Computed values

Crystal; Space group; Functional; Result
La₂MgPd₄Ga₃ intermetallic; P4̄m2; DFT (r2SCAN); "interband part of Im ε(ω) at a photon energy of 0.5 eV 97; interband part of Im ε(ω) at a photon energy of 0.75 eV 50; interband part of Im ε(ω) at a photon energy of 1 eV 29; interband part of Im ε(ω) at a photon energy of 1.25 eV 19; interband part of Im ε(ω) at a photon energy of 1.5 eV 16; interband part of Im ε(ω) at a photon energy of 2 eV 8.5"
Ca₄YAg₅ intermetallic; P4/mmm; DFT (r2SCAN); "interband part of Im ε(ω) at a photon energy of 3 eV 4.0; interband part of Im ε(ω) at a photon energy of 5 eV 3.0"
Rh7Bi; Fm-3m; DFT (r2SCAN); "interband part of Im ε(ω) at a photon energy of 0.5 eV 135; interband part of Im ε(ω) at a photon energy of 0.75 eV 109; interband part of Im ε(ω) at a photon energy of 1 eV 68; interband part of Im ε(ω) at a photon energy of 1.25 eV 51; interband part of Im ε(ω) at a photon energy of 1.5 eV 42; interband part of Im ε(ω) at a photon energy of 2 eV 32"
NdZnTl intermetallic; P6₃/mmc; DFT (r2SCAN); "interband part of Im ε(ω) at a photon energy of 3 eV 14; interband part of Im ε(ω) at a photon energy of 5 eV 8.6"
yttrium tantalum carbide (YTa₄C₄); I4/m; DFT (r2SCAN); "interband part of Im ε(ω) at a photon energy of 3 eV 11; interband part of Im ε(ω) at a photon energy of 5 eV 9.4"
Sc₂Mg₂Ag₂AuTl; P4̄m2; DFT (r2SCAN); "interband part of Im ε(ω) at a photon energy of 3 eV 15; interband part of Im ε(ω) at a photon energy of 5 eV 7.4"
Sr₂Ag₃Sn₆ intermetallic; P6̄2m; DFT (r2SCAN); "interband part of Im ε(ω) at a photon energy of 0.5 eV 87; interband part of Im ε(ω) at a photon energy of 0.75 eV 66; interband part of Im ε(ω) at a photon energy of 1 eV 36; interband part of Im ε(ω) at a photon energy of 1.25 eV 27; interband part of Im ε(ω) at a photon energy of 1.5 eV 29; interband part of Im ε(ω) at a photon energy of 2 eV 23"
hafnium rhodium telluride (Hf₆RhTe₂); P6̄2m; DFT (r2SCAN); "interband part of Im ε(ω) at a photon energy of 0.5 eV 32; interband part of Im ε(ω) at a photon energy of 0.75 eV 46; interband part of Im ε(ω) at a photon energy of 1 eV 29; interband part of Im ε(ω) at a photon energy of 1.25 eV 28; interband part of Im ε(ω) at a photon energy of 1.5 eV 37; interband part of Im ε(ω) at a photon energy of 2 eV 20"
ordered LaSb₀.₈As₀.₂; I4/mmm; r2SCAN+rVV10; "interband part of Im ε(ω) at a photon energy of 3 eV 11; interband part of Im ε(ω) at a photon energy of 5 eV 9.9"
Sb₄Te₂S; R3̄m; r2SCAN+rVV10; "interband part of Im ε(ω) at a photon energy of 0.5 eV 20; interband part of Im ε(ω) at a photon energy of 0.75 eV 21; interband part of Im ε(ω) at a photon energy of 1 eV 17; interband part of Im ε(ω) at a photon energy of 1.25 eV 20; interband part of Im ε(ω) at a photon energy of 1.5 eV 23; interband part of Im ε(ω) at a photon energy of 2 eV 36"
strontium niobium ruthenium arsenide (SrNbRuAs₂); I4̄m2; DFT (r2SCAN); "interband part of Im ε(ω) at a photon energy of 0.5 eV 25; interband part of Im ε(ω) at a photon energy of 0.75 eV 23; interband part of Im ε(ω) at a photon energy of 1 eV 20; interband part of Im ε(ω) at a photon energy of 1.25 eV 20; interband part of Im ε(ω) at a photon energy of 1.5 eV 13; interband part of Im ε(ω) at a photon energy of 2 eV 15"
RhIr₅ intermetallic; P4/mmm; DFT (r2SCAN); "interband part of Im ε(ω) at a photon energy of 3 eV 17; interband part of Im ε(ω) at a photon energy of 5 eV 5.5"